DFT results

ordered Hf₀.₆Ti₀.₄Se₁.₈Te₀.₂ (P3m1, no. 156), neutral Hᵢ, 45-atom host supercell
functional: r²SCAN+D3(BJ)
DOS near EF (about ±0.4 eV): 0.263 states/eV per atom

titanium disulfide (P-3m1, no. 164)
functional: r²SCAN+D3(BJ)
DOS near EF (about ±0.4 eV): 0.149 states/eV per atom

Rh₃Ir₃Pu₂B₄ (P6/mmm, no. 191)
functional: HSE06
DOS near EF (about ±0.4 eV): 0.252 states/eV per atom
DOS spin polarization near EF: 31.85 %
largest local spin magnetic moment μ_spin: 4.969 Bohr magnetons

6H-BaRuO3 (P63/mmc), Y substituting for Ba (site 1 of 2), 1 in 6
functional: optPBE-vdW
DOS near EF (about ±0.4 eV): 0.670 states/eV per atom

PtBaGe₃ (I4mm, no. 107), Pd_Pt, on 1 of 5 sublattice sites
functional: r²SCAN+rVV10
DOS near EF (about ±0.4 eV): 0.323 states/eV per atom

CoNi4Si10 (C2/m), Ge substituting for Si (site 1 of 5), 1 in 30
functional: LDA
DOS near EF (about ±0.4 eV): 0.240 states/eV per atom

Ti₃Se₅ (P-1, no. 2), neutral V_Ti (site 4 of 4), 32-atom host supercell
functional: HISS
DOS near EF (about ±0.4 eV): 0.212 states/eV per atom

L12 CrPt3 (Pm-3m)
functional: MS1
DOS near EF (about ±0.4 eV): 0.986 states/eV per atom
DOS spin polarization near EF: 53.34 %
largest local spin magnetic moment μ_spin: 2.949 Bohr magnetons
measured: ordered moment 2.22 μB (for Cr, 300 K, ordered alloy)

ZnAg₂GeTe₄ (I-42m, no. 121), I_Te, on 1 of 16 sublattice sites
functional: r2SCAN
DOS near EF (about ±0.4 eV): 0.183 states/eV per atom

ZrTaV4 (F-43m)
functional: optB88-vdW
DOS near EF (about ±0.4 eV): 1.563 states/eV per atom

Nb2SiSSe (P3m1)
functional: HSEsol
DOS near EF (about ±0.4 eV): 0.297 states/eV per atom

chromium (Pm-3n, no. 223), Mg_Cr (12-fold site), 6.25% Mg doping
functional: LDA
DOS near EF (about ±0.4 eV): 0.954 states/eV per atom

Al₂GaLa₅ (I4/mcm, no. 140), Sn_Al, on 1 of 8 sublattice sites
functional: r²SCAN-L
remark: doubtful: the cells may differ in a second way, such as a distortion that only some of them made, so their differences needn't come from the stated change
DOS near EF (about ±0.4 eV): 1.014 states/eV per atom

CeNiB4 (I4/mmm), neutral B vacancy (4-fold site), 24-atom cell
functional: PBEsol
DOS near EF (about ±0.4 eV): 0.966 states/eV per atom

Sn₆CuAu₃Ni₂ (P-3m1, no. 164)
functional: HSE06
DOS near EF (about ±0.4 eV): 0.323 states/eV per atom

Al₂Co₃Ag₃ (Pm, no. 6)
functional: PBEsol
DOS near EF (about ±0.4 eV): 0.863 states/eV per atom
DOS spin polarization near EF: -54.06 %
largest local spin magnetic moment μ_spin: 1.622 Bohr magnetons

Cu₂NiCo (R3m, no. 160), neutral Cu_Ni, 36-atom host supercell
functional: optB88-vdW
DOS near EF (about ±0.4 eV): 0.868 states/eV per atom
DOS spin polarization near EF: -55.77 %
total spin magnetic moment of the cell: 18.18 Bohr magnetons
largest local spin magnetic moment μ_spin: 1.564 Bohr magnetons

GaPt₆Cr (P4/mmm, no. 123), Sn_Ga, on 1 of 4 sublattice sites
functional: PBEsol
DOS near EF (about ±0.4 eV): 0.916 states/eV per atom
DOS spin polarization near EF: 45.95 %
total spin magnetic moment of the cell: 10.01 Bohr magnetons
largest local spin magnetic moment μ_spin: 2.604 Bohr magnetons

GaRhYCa (Amm2, no. 38), Pb_Ga, 25% Pb doping
functional: TASK
DOS near EF (about ±0.4 eV): 0.626 states/eV per atom

AlGa₃Ca (I4mm, no. 107), Cd_Al, on 1 of 9 sublattice sites
functional: r2SCAN
DOS near EF (about ±0.4 eV): 0.232 states/eV per atom

Sn₂MoNb₅ (P-4m2, no. 115), substitutional vanadium impurity at the niobium site (site 1 of 2), 10% V doping
functional: BEEF-vdW
DOS near EF (about ±0.4 eV): 1.074 states/eV per atom

niobium diboride (P-3m1, no. 164)
functional: LDA
DOS near EF (about ±0.4 eV): 0.343 states/eV per atom

Al₅WNbTi (P4/mmm, no. 123), Ge_Al (next to 6 Al, 2 Nb, 2 Ti and 2 W), on 1 of 20 sublattice sites
functional: r2SCAN
DOS near EF (about ±0.4 eV): 0.531 states/eV per atom

MoN (P3m1), Ti substituting for Mo, 1 in 18
functional: PBEsol
DOS near EF (about ±0.4 eV): 0.510 states/eV per atom

Y2AuZn5 (P21/m), neutral Zn vacancy (5-fold site), 32-atom cell
functional: TM
DOS near EF (about ±0.4 eV): 0.562 states/eV per atom

Cu₃AuBa₂As₄ (P-4m2, no. 115), neutral Au_Cu (4-fold site), 40-atom host supercell
functional: r2SCAN
DOS near EF (about ±0.4 eV): 0.368 states/eV per atom

In5N2As2Sb (Cm), neutral As vacancy (site 2 of 2), 30-atom cell
functional: HSE12s
DOS near EF (about ±0.4 eV): 0.094 states/eV per atom

GaMo₆Si (Pm-3, no. 200)
functional: mBEEF
DOS near EF (about ±0.4 eV): 0.456 states/eV per atom

CuTa₂ (Fmmm, no. 69)
functional: PBEsol
DOS near EF (about ±0.4 eV): 0.729 states/eV per atom

CuGeAsS (R3m), Ga substituting for Ge, 1 in 13
functional: PBEsol
DOS near EF (about ±0.4 eV): 0.149 states/eV per atom

τ4-Al₃FeSi₂ (Pbcn, no. 60), Zn_Fe, on 1 of 4 sublattice sites
functional: WC
DOS near EF (about ±0.4 eV): 0.297 states/eV per atom

CoMoVTi (F-43m, no. 216), neutral Co_Mo, 32-atom host supercell
functional: TM
DOS near EF (about ±0.4 eV): 0.754 states/eV per atom
DOS spin polarization near EF: 30.65 %
total spin magnetic moment of the cell: 3.793 Bohr magnetons
largest local spin magnetic moment μ_spin: 1.320 Bohr magnetons